formula & space group & case & theory & computed direct gap Eg,dir [eV] \\
\hline
Mo2SSe2Te & P3m1 & - & GW (G₀W₀@PBE) & 1.184 \\
MoSSe & P63mc & -0.8% uniaxial strain along [1-100] & TASK & 1.812 \\